Calculated properties

Hf2OBr5 [I4/mmm] by WC => electronic density of states near the Fermi level (within about 0.2 eV) 0.312 states/eV per atom